When the reaction Ru(acac)2(CO)2* → Ru(CH3C(O)CHC(CH2)O)(acac)(CO)2* + H* on Ru(0001) precovered with 5.0 O per nm² (1.59 nm² cell, acac: acetylacetonate) is calculated with r2SCAN+rVV10//rev-vdW-DF2 (remark: the same calculation in rev-vdW-DF2 missed its lab check on clean surfaces' barriers; any barrier to entering the layer is left out), the energy of the transition state relative to the gas-phase reactant is -3.25 eV.

When the surface reaction HCOOH_ads → HCOO_ads + H_ads on Mo(110) with 1.8 × 10¹⁴ cm⁻² of preadsorbed CH$_{2}$CHCHCH$_{2}$ (simulation cell of 1.12 nm² in the surface plane) is calculated with rev-vdW-DF2 (remark: this method missed its lab check on clean surfaces' barriers; the layer has a lower arrangement that the search missed; any barrier to entering the layer is left out), the energy of the transition state relative to the gas-phase reactant is -1.11 eV.

When the reaction Rh(acac)(cod)* → Rh(cyclo[CH2CH2CHCHCH2CHCHCH])(acac)* + H* on Rh(211) precovered with 5.6 Al per nm² (1.78 nm² cell, acac: acetylacetonate, cod: 1,5-cyclooctadiene) is calculated with r2SCAN+rVV10//rev-vdW-DF2 (remark: the same calculation in rev-vdW-DF2 missed its lab check on clean surfaces' barriers; the slab's lower magnetic state isn't used), the energy of the transition state relative to the gas-phase reactant is -2.65 eV.